DFT results

- orthorhombic Mg$_{2}$ZnSi (Amm2): DFT (LDA) formation energy from the elements -0.09 eV/atom
- rhombohedral MgBeZn$_{2}$Te$_{4}$ (R3m), -0.8% (10$\bar{1}$0) biaxial strain: DFT (r2SCAN) lowest zone-centre optic mode frequency (negative when imaginary) 33.50 1/cm
- tetragonal GeC (P4$_{2}$/mnm): DFT-PBEsol volume per atom 12.5 Å3/atom
- monoclinic MgSnZn$_{2}$Te$_{4}$ (C2/m): PET-MAD-S 1.6 (machine-learned potential) (remark: without LO-TO splitting) highest Γ-point phonon frequency 203 1/cm